DFT results

rhombohedral PdNiSi₄ (space group R3̄m); PET-OMat-S (machine-learned potential) (remark: doubtful: it relaxed to a cell whose proportions differ from the given one's by over 8%; without LO-TO splitting); highest zone-center phonon frequency: 336 cm⁻¹
monoclinic Pd₄SiGe₃ (space group Pm), with the lattice vectors of Ni₄SiGe₃; DFT-LDA; density of states within about 0.2 eV of the Fermi level: 0.234 states/eV per atom
rhombohedral MgRe₄O₈ (space group R3̄m); SevenNet-l3i5 (machine-learned potential) (remark: doubtful: it relaxed to a cell whose proportions differ from the given one's by over 8%); volume: 11 Å³ per atom
cubic ZnNi₂O₄ (space group Fd3̄m), under biaxial strain of +1% in the (111) plane; GGA-PBEsol; volume: 10 Å³ per atom